Calculated properties

We ran DD-PBE0 + transition-state theory with r²SCAN prefactors on H at an interstitial site in low-density amorphous InGaZnO4, ρ = 4.75 g cm⁻³ (168-atom sample no. 6) (remark: a learned potential made the glass; the activation energy is too high, to judge by measurements) and found that its log10 of the defect diffusion coefficient in cm²/s at 100 °C, with the Fermi level at the CBM and trapping at charge -1 is -31.6, its log10 of the defect diffusion coefficient in cm²/s at 200 °C, with the Fermi level at the CBM and trapping at charge -1 is -25.2 and its log10 of the defect diffusion coefficient in cm²/s at 300 °C, with the Fermi level at the CBM and trapping at charge -1 is -21.1.